Simulation summary

formula; symmetry; system; method; result
trigonal WSeTe; P3m1; substitutional Sc on the W site (site 1 of 4), 1 in 12; PET-OMat-S+D3(BJ) (machine-learned potential); substitution energy -1.57 eV
orthorhombic Pd2GaSb; Pmn21; (100) slab, 5.6 Å film; revPBE; near-Fermi-level density of states (DOS, window half-width ≈ 0.2 eV) 0.538 states/eV per atom
trigonal ordered In0.5Ga0.5S0.25Se0.75; P3m1; -; PET-OMat-S+D3(BJ) (machine-learned potential); ΔH_f -0.53 eV per atom
Li2TaNbO6; R-3; -; SevenNet-l3i5+D3(BJ) (machine-learned potential); ΔH_f -2.61 eV per atom